Computed values

Task: estimate the HSE06 result for Nb_Np in NaCl-type NpP (on 1 of 16 sublattice sites).
Answer: density of states within about 0.4 eV of the Fermi level 0.352 states/eV per atom, spin polarisation near the Fermi level 56.04 %, net spin moment of the cell 55.91 μB and largest spin moment on one atom 3.435 μB

Q: What does r2SCAN+D3(BJ) give for HfPd3 (R-3m)?
A: The density of states within about 0.4 eV of the Fermi level is 0.196 states/eV per atom.

Q: What does r2SCAN give for MgIr2In (P4/mmm)?
A: The density of states within about 0.4 eV of the Fermi level is 0.309 states/eV per atom.

Q: What does PBEsol give for neutral Ni_i in LaPtNiAl (R3m, #160) (simulation box of 32 atoms)?
A: The density of states within about 0.4 eV of the Fermi level is 0.580 states/eV per atom.

Task: estimate the optB88-vdW result for FeB-type HfSi.
Answer: density of states within about 0.4 eV of the Fermi level 0.277 states/eV per atom

Q: What does HSEsol give for P_N in Sr4In2N (I41/amd, #141) (on 1 of 4 sublattice sites)?
A: The density of states within about 0.4 eV of the Fermi level is 0.387 states/eV per atom.

Task: estimate the LDA result for Zr2InC (R-3m, #166).
Answer: density of states within about 0.4 eV of the Fermi level 0.371 states/eV per atom

Q: What does LDA give for Cs2AgPbCl6 (Fm-3m, #225)?
A: The density of states within about 0.4 eV of the Fermi level is 0.125 states/eV per atom.

Task: estimate the PBEsol result for neutral V_Ta (site 1 of 2) in Zr3Ta2AlC2 (P3m1, #156) (simulation box of 32 atoms).
Answer: density of states within about 0.4 eV of the Fermi level 0.593 states/eV per atom

Q: What does r2SCAN+SOC give for D024 TiPd3 (P63/mmc, #194)?
A: The density of states within about 0.4 eV of the Fermi level is 0.454 states/eV per atom.

Q: What does LDA give for Ir3Cu (P4/mmm, #123)?
A: The density of states within about 0.4 eV of the Fermi level is 0.783 states/eV per atom.

Task: estimate the PBEsol result for Fe_Cu (site 2 of 2) in Y2Cu2Te (P-6m2, #187) (on 1 of 12 sublattice sites).
Answer: density of states within about 0.4 eV of the Fermi level 0.699 states/eV per atom, spin polarisation near the Fermi level -4.43 %, net spin moment of the cell 0.329 μB and largest spin moment on one atom 0.472 μB

Q: What does PBEsol give for La2Rh3Zn (R-3m, #166)?
A: The density of states within about 0.4 eV of the Fermi level is 0.492 states/eV per atom.

Q: What does r2SCAN give for neutral V_Ir in ZrTiIr2Co2Zn2 (P-4m2, #115) (simulation box of 32 atoms)?
A: The density of states within about 0.4 eV of the Fermi level is 0.368 states/eV per atom.

Q: What does PBEsol give for neutral V_N (next to 3 Ge and 1 In) in Zn3In2Ge3N8 (Cmm2, #35) (simulation box of 32 atoms)?
A: The density of states within about 0.4 eV of the Fermi level is 0.163 states/eV per atom.

Task: estimate the r2SCAN result for neutral Al_Sc in ScPt6Al (P4/mmm, #123) (simulation box of 32 atoms).
Answer: density of states within about 0.4 eV of the Fermi level 0.547 states/eV per atom